Simulation summary

Formula & Symmetry & System & Functional & Remark & Anisotropic component (A∥ − A$_{iso}$)/2 of the ⁹¹Zr hyperfine tensor [MHz] \\
\hline
monoclinic ZrO2 & P21/c & Ca on Zr's site next to Cl on O's site, charge 0, spin 1/2, on the O site with 3 Zr at a mean 2.09 Å, about C1 symmetry, nucleus: Zr with 6 O at 2.06 to 2.19 Å and 1 Cl at 2.48 Å, 4.42 Å from the atom with the most spin & DD-PBE0 on HSE06 geometries & this charge is never the stable one; the isotropic part lacks core polarization & -0.71 \\
HfZrO$_{4}$ & Pc & W-for-Hf substitution adjacent to a F-for-O substitution, polar orthorhombic phase, Hf and Zr in alternate (001) planes, charge 0, spin 3/2, on the O site with 2 Hf and 1 Zr at a mean 2.11 Å, about C1 symmetry, nucleus: Zr with 7 O at 2.04 to 2.29 Å, 3.42 Å from the atom with the most spin & DFT-HSE06 & hardly checked against measurements for such a metal; the isotropic part lacks core polarization & -0.31 \\